Task: estimate the r²SCAN result for monoclinic Cu₂TiTe₃ (C2/m).
Answer: electrons per atom (filled shells, Te 5p) 4.5 and band centre from the Fermi level (filled shells, Te 5p) -3.30 eV

Task: estimate the r²SCAN+rVV10 result for RbNaAg2Br4 (I222).
Answer: electron mass (along a) 0.42 m_e, electron mass (along b) 0.49 m_e and electron mass (along c) 0.82 m_e

Task: estimate the r²SCAN result for Yb4As3 (I-43d).
Answer: unscreened plasma energy of free electrons 0.65 eV, lowest plasmon 15.39 eV, sunlight absorbed by an opaque piece 63 %, daylight through a 10 nm film 58 % and mean interband ε2 from 800 to 2500 nm 6.2

Q: What does r²SCAN give for hexagonal LaNi₃PdB (P6/mmm)?
A: The nearest neighbours (Ni–B) is 2.03 Å, the nearest neighbours (Ni–Pd) is 2.66 Å, the nearest neighbours (La–Ni) is 2.93 Å and the nearest neighbours (La–Pd) is 2.98 Å.

Q: What does r²SCAN+rVV10 give for Sr3CaTe4 (Cmmm)?
A: The bulk over shear modulus is 1.57, the longitudinal sound speed is 3.85 km/s, the transverse sound speed is 2.26 km/s, the mean sound speed is 2.50 km/s, the Debye temperature is 226 K and the minimum lattice thermal conductivity is 0.43 W/(m K).

Task: estimate the r²SCAN result for orthorhombic Ir₂In₃ (Immm).
Answer: electrons per atom (filled shells, Ir 5d) 8.1, band centre from the Fermi level (filled shells, Ir 5d) -2.74 eV, electrons per atom (filled shells, In 5s) 1.0, band centre from the Fermi level (filled shells, In 5s) -6.26 eV, electrons per atom (filled shells, In 5p) 2.0 and band centre from the Fermi level (filled shells, In 5p) -4.22 eV

Task: estimate the r²SCAN shifted to the HSE06 gap result for BiRu2O6 (P-31m).
Answer: refractive index at 589 nm (across c) 2.37 and refractive index at 589 nm (along c) 1.92

Task: estimate the r²SCAN+rVV10 result for C10H4Cl8N2Zn (P42nm).
Answer: energy above hull 176 meV/atom, cohesive energy 4.57 eV/atom and density 2.09 g/cm³

Q: What does r²SCAN give for tetragonal BaPd₂GeSb (P4/nmm)?
A: The permittivity at 633 nm (ε1) is -7.5 and the permittivity at 633 nm (ε2) is 8.7.

Q: What does r²SCAN give for orthorhombic Sr₃MgCu₃ (Cmcm)?
A: The formation energy is 0.0 eV per atom.

Q: What does r²SCAN+U give for orthorhombic CsMnCl₃·2H₂O (Pcca)?
A: The electron mass (along a) is 0.41 m_e, the electron mass (along c) is 0.49 m_e and the electron mass (along b) is 0.50 m_e.

Task: estimate the r²SCAN result for monoclinic Ce₆Pt₁₁In₁₄ (C2/m).
Answer: formation energy -0.8 eV per atom